DFT results

At the r²SCAN level, trigonal Ag3Hg2GaO2 in P-3m1 shows a density of 10.92 g/cm³, an energy above competing phases of 37 meV/atom, a cohesive energy of 2.93 eV/atom and a states at Fermi level of 0.18 per eV per atom.

At the r2SCAN+rVV10 level, monoclinic Tl2Ag2ThTe4 in C2/m shows a static permittivity of 24.

At the HSE06 with spin-orbit coupling level, SrCaZnBiAs in Cmc21 shows a Rashba coefficient of the valence edge in HSE06 of 2.15 eV Å, an overall share of the conduction edge's spins on one axis in HSE06 of 100 %, an excess of the least direct gap over the band gap with spin-orbit coupling in HSE06 of 0.03 eV, an overall share of the valence edge's spins on one axis in HSE06 of 100 % and a valley splitting of the valence edge in HSE06 of 0.000 meV.

According to r2SCAN+rVV10, BiSbTeS2 in R3m (remark: without LO-TO splitting) has a top optical phonon of 249 cm⁻¹.

According to scattering in proportion to the density of states in r2SCAN with spin-orbit coupling, Na2AgBi in Cmcm (temperature: 600, doping: 19) has a Seebeck coefficient with 10¹⁹ electrons per cm³ at 600 K, with scattering in proportion to the density of states of -197 μV/K and a Seebeck coefficient with 10¹⁹ holes per cm³ at 600 K, with scattering in proportion to the density of states of 321 μV/K.

According to r2SCAN+rVV10, rhombohedral ScGaP2S6 in R3 has a density of 2.49 g/cm³, an energy above competing phases of 151 meV/atom and a cohesive energy of 4.02 eV/atom.

At the r²SCAN level, hexagonal Li9MgB9 in P-6m2 shows a volume of 10 Å³ per atom.

According to rev-vdW-DF2, trigonal In3Bi2 in P-3m1 has a net moment of 0.0 μB per atom.

According to PBEsol, orthorhombic CaMg4Pd in Cmcm (wavelength: 532, thickness: 10) has a least plasma energy over polarisations of 4.59 eV, a ratio of the second-greatest to the greatest of the three principal plasma energies of 0.88, a reflectance at 532 nm of 80 %, a plasmonic quality −ε1/ε2 at 532 nm of 1.99, a lightness L* of 92 and a redness a* of -1.

At the GW (G0W0@r2SCAN) level, triclinic MgSnF4 in P-1 (start: r²SCAN) shows a computed band gap of 6.2 eV.

At the r²SCAN level, Sr2Cu2O5 in Pbam shows a width of the hyperbolic range of photon energy of 0.00 eV, a chroma C* of 3, a lightness L* of 75, a redness a* of -2, a yellowness b* of -1 and a share of sunlight that a flat surface absorbs of 53 %.

At the r²SCAN level, tetragonal rubidium perrhenate in I4_1/a shows a computed least direct gap of 4.74 eV.

According to linear response in PBEsol, YPt2 in Fd-3m has an electron-phonon coupling λ of 0.58.

According to anisotropic Eliashberg theory in PBEsol, tetragonal LaCo2SiB in I4mm has a superconducting temperature by anisotropic Eliashberg theory of 0.0 K.

According to r2SCAN, from the optical spectrum, hexagonal SnNbS2 in P6_3/mmc has a plasma energy of the free electrons of 4.26 eV.

At the PBEsol level, elpasolite cesium sodium lanthanum bromide shows a net moment of 0.0 μB per atom.